First-principles data

Crystal, Symmetry, Method, Bulk modulus B0 [GPa]
RhPd3Bi8, No. 12, PET-MAD-S 1.6 (machine-learned potential), 37
TaTiN2, No. 59, GGA-PBEsol, 321
TiSi3C4, No. 156, PET-OMAD-S (machine-learned potential), 195
Au5V3, No. 38, PET-OMat-S (machine-learned potential), 130
ScMgRbCl6, No. 149, GGA-PBEsol, 18
CdAg2SiSe3Te, No. 8, SOGGA, 50
PdIr2Y3, No. 123, GGA-PBEsol, 125
Ta2Zn3O8, No. 64, GGA-PBEsol, 113
Cu2Mg3Sr, No. 191, PET-OMat-S (machine-learned potential), 39
RhTa5, No. 123, PET-OMat-S (machine-learned potential), 200
PtRaBr6, No. 166, PET-MAD-S 1.6 (machine-learned potential), 21
LaTi2CoIr, Cmcm, PET-OMat-S (machine-learned potential), 110
Cu2AgKBr4, No. 23, PET-OMat-S (machine-learned potential), 10
NbPd2Zn3, P4mm, MACE-MPA-0 (machine-learned potential), 119
SrLi4Sb2, No. 166, GGA-PBEsol, 32
BaZn2MgSi2O8, P-3, SevenNet-l3i5 (machine-learned potential), 110